1. In5Sn2 (space group C2/m), neutral In vacancy (site 1 of 3), 28-atom cell: r²SCAN mean outward shift of the defect site's first shell of neighbours -0.089 Å, largest shift of a host atom 0.389 Å
2. monoclinic RuIr₃ (space group No. 12), V_Ru⁰ center, supercell size: 32 atoms: r²SCAN mean outward shift of the defect site's first shell of neighbours -0.009 Å, largest shift of a host atom 0.034 Å
3. triclinic SrI₄ (space group No. 2), V_Sr⁰ center, supercell size: 30 atoms: PBEsol mean outward shift of the defect site's first shell of neighbours -0.135 Å, largest shift of a host atom 1.170 Å
4. ZrIr2Pd (space group P4/mmm), neutral Pd-on-Zr antisite, 32-atom cell: r²SCAN mean outward shift of the defect site's first shell of neighbours -0.029 Å, largest shift of a host atom 0.032 Å
5. orthorhombic Sr₂FeO₃ (space group No. 71), V_Fe⁰ center, supercell size: 30 atoms: r²SCAN mean outward shift of the defect site's first shell of neighbours 0.251 Å, largest shift of a host atom 0.289 Å
6. orthorhombic InGa₆P₇ (space group No. 44), V_Ga⁰ center (site 3 of 3), supercell size: 28 atoms: r²SCAN mean outward shift of the defect site's first shell of neighbours -0.060 Å, largest shift of a host atom 0.286 Å
7. monoclinic ordered W₀.₆₈₇₅Mo₀.₃₁₂₅ (space group No. 6), V_W⁰ center (site 1 of 8), supercell size: 32 atoms: r²SCAN mean outward shift of the defect site's first shell of neighbours -0.024 Å, largest shift of a host atom 0.028 Å
8. trigonal ordered Mg₀.₁₂₅Hg₀.₂₅Zn₀.₆₂₅S (space group No. 156), V_Hg⁰ center (site 1 of 2), supercell size: 48 atoms: r²SCAN mean outward shift of the defect site's first shell of neighbours -0.267 Å, largest shift of a host atom 0.326 Å
9. tetragonal Ag₉In₂Bi (space group No. 123), V_In⁰ center, supercell size: 24 atoms: r²SCAN mean outward shift of the defect site's first shell of neighbours -0.044 Å, largest shift of a host atom 0.078 Å
10. hexagonal AuCu₂Sn₃ (space group No. 194), Au_Cu⁰ center, supercell size: 36 atoms: PBEsol mean outward shift of the defect site's first shell of neighbours 0.087 Å, largest shift of a host atom 0.097 Å
11. Cd2HgZnS4 (space group P1), neutral Hg vacancy, 32-atom cell: r²SCAN mean outward shift of the defect site's first shell of neighbours -0.066 Å, largest shift of a host atom 0.211 Å
12. tetragonal Ti₂Ni₉Zn (space group No. 123), Ni_Zn⁰ center, supercell size: 48 atoms: PBEsol mean outward shift of the defect site's first shell of neighbours -0.028 Å, largest shift of a host atom 0.044 Å
13. KAl2NbO6 (space group C2/c), neutral O vacancy (site 2 of 3), 40-atom cell: r²SCAN mean outward shift of the defect site's first shell of neighbours -0.033 Å, largest shift of a host atom 0.239 Å
14. CsKNa2Te2 (space group P4mm), neutral Cs vacancy, 24-atom cell: r²SCAN mean outward shift of the defect site's first shell of neighbours -0.039 Å, largest shift of a host atom 0.184 Å
15. MgHf2Ga9 (space group P4/mmm), neutral Ga-on-Hf antisite, 24-atom cell: PBEsol mean outward shift of the defect site's first shell of neighbours -0.012 Å, largest shift of a host atom 0.081 Å
16. tetragonal Ba₂Ti₅O₉ (space group No. 123), V_O⁰ center (site 1 of 4), supercell size: 32 atoms: r²SCAN mean outward shift of the defect site's first shell of neighbours 0.004 Å, largest shift of a host atom 0.028 Å
17. Ba2AgIn3Sn4 (space group P-4m2), neutral In vacancy (4-fold site), 30-atom cell: r²SCAN mean outward shift of the defect site's first shell of neighbours -0.125 Å, largest shift of a host atom 0.137 Å
18. tetragonal SrIr₂Si₂ (space group No. 139), V_Ir⁰ center, supercell size: 25 atoms: r²SCAN mean outward shift of the defect site's first shell of neighbours -0.164 Å, largest shift of a host atom 0.208 Å
19. tetragonal USiS (space group No. 129), V_Si⁰ center, supercell size: 24 atoms: PBEsol mean outward shift of the defect site's first shell of neighbours 0.092 Å, largest shift of a host atom 0.092 Å
20. Au8Al (space group C2/m), neutral Au vacancy (site 3 of 3), 27-atom cell: PBEsol mean outward shift of the defect site's first shell of neighbours -0.083 Å, largest shift of a host atom 0.235 Å
21. trigonal Zr₃Ti₃GeSi₂ (space group No. 157), V_Zr⁰ center, supercell size: 27 atoms: r²SCAN mean outward shift of the defect site's first shell of neighbours -0.015 Å, largest shift of a host atom 0.115 Å
22. cubic V₆AuSi (space group No. 200), Si_Au⁰ center, supercell size: 32 atoms: r²SCAN mean outward shift of the defect site's first shell of neighbours -0.068 Å, largest shift of a host atom 0.079 Å
23. orthorhombic Nb₄Mn₃Fe (space group No. 47), V_Nb⁰ center (next to 8 Mn), supercell size: 32 atoms: r²SCAN (remark: doubtful) mean outward shift of the defect site's first shell of neighbours 0.056 Å, largest shift of a host atom 0.120 Å
24. orthorhombic Ta₅W₆Mo (space group No. 71), V_W⁰ center (next to 2 Mo and 6 Ta), supercell size: 24 atoms: r²SCAN mean outward shift of the defect site's first shell of neighbours -0.054 Å, largest shift of a host atom 0.079 Å
25. orthorhombic RuAgO₃ (space group No. 47), V_Ru⁰ center, supercell size: 30 atoms: r²SCAN mean outward shift of the defect site's first shell of neighbours 0.331 Å, largest shift of a host atom 0.613 Å
26. trigonal Mn₄FeGe₃ (space group No. 162), V_Mn⁰ center (8-fold site), supercell size: 32 atoms: r²SCAN mean outward shift of the defect site's first shell of neighbours -0.070 Å, largest shift of a host atom 0.085 Å
27. hexagonal Ca₃As₂P (space group No. 189), V_Ca⁰ center (site 2 of 2), supercell size: 36 atoms: r²SCAN mean outward shift of the defect site's first shell of neighbours 0.071 Å, largest shift of a host atom 0.133 Å
28. tetragonal ordered In₀.₆Al₀.₄N (space group No. 119), V_N⁰ center (site 2 of 3), supercell size: 50 atoms: r²SCAN mean outward shift of the defect site's first shell of neighbours 0.033 Å, largest shift of a host atom 0.281 Å
29. trigonal RhNi₃Se₈ (space group No. 164), V_Se⁰ center (next to 2 Ni and 1 Rh), supercell size: 36 atoms: r2SCAN+D3(BJ) mean outward shift of the defect site's first shell of neighbours 0.051 Å, largest shift of a host atom 0.102 Å
30. monoclinic ordered Ga₀.₈Al₀.₂Sb (space group No. 8), V_Sb⁰ center (site 1 of 5), supercell size: 30 atoms: PBEsol mean outward shift of the defect site's first shell of neighbours -0.513 Å, largest shift of a host atom 0.790 Å
31. tetragonal Pd₉In₂Sb (space group No. 123), V_Pd⁰ center (site 4 of 4), supercell size: 24 atoms: r²SCAN mean outward shift of the defect site's first shell of neighbours -0.040 Å, largest shift of a host atom 0.227 Å
32. trigonal ordered TiMoS₂.₅Se₁.₅ (space group No. 156), V_S⁰ center (site 4 of 5), supercell size: 36 atoms: r2SCAN+D3(BJ) mean outward shift of the defect site's first shell of neighbours 0.053 Å, largest shift of a host atom 0.159 Å